DFT results

Calculations on a N-on-Al antisite defect (N_Al) in wurtzite AlN (charge -3, spin 1/2, about C1 symmetry, nucleus: Al with 4 N at 1.79 to 1.89 Å, 1.79 Å from the atom with the most spin) with HSE06 hybrid DFT (remark: the isotropic part lacks core polarization) yield an aluminum-27 A-tensor principal value closest to zero of 43.6 MHz, a principal ²⁷Al hyperfine coupling of second-largest magnitude of 44.6 MHz and a principal ²⁷Al hyperfine coupling of largest magnitude of 65.5 MHz. With HSE06 hybrid DFT, we obtain for a Cl-for-O substitution neighboring the Al vacancy (Cl_O–V_Al) in alpha-Al2O3 (charge -1, spin 1/2, about C1 symmetry, nucleus: Al with 6 O at 1.82 to 2.00 Å, 1.88 Å from the atom with the most spin) (remark: the isotropic part lacks core polarization) an aluminum-27 A-tensor principal value closest to zero of -15.9 MHz, a principal ²⁷Al hyperfine coupling of second-largest magnitude of -19.9 MHz and a principal ²⁷Al hyperfine coupling of largest magnitude of -20.1 MHz. With HSE06 hybrid DFT, we obtain for Al on Si's site next to Al on Si's site in diamond cubic Si in Fd-3m (charge -1, spin 1/2, about D3d symmetry, nucleus: Al with 3 Si at 2.40 to 2.41 Å and 1 Al at 2.64 Å, part of the defect and with the most spin, mean of 2 alike) (remark: the isotropic part lacks core polarization) an aluminum-27 A-tensor principal value closest to zero of 7.50 MHz, a principal ²⁷Al hyperfine coupling of second-largest magnitude of 7.50 MHz and a principal ²⁷Al hyperfine coupling of largest magnitude of 108 MHz. Calculations on an Al-for-Si substitution (Al_Si) in Si2N2O in Cmc21 (charge +1, spin 1, about C1 symmetry, nucleus: Al with 1 O at 1.67 Å and 3 N at 1.79 to 1.90 Å, part of the defect, 1.88 Å from the atom with the most spin) with HSE06 hybrid DFT (remark: the isotropic part lacks core polarization) yield an aluminum-27 A-tensor principal value closest to zero of -23.0 MHz, a principal ²⁷Al hyperfine coupling of second-largest magnitude of -23.2 MHz and a principal ²⁷Al hyperfine coupling of largest magnitude of -24.3 MHz.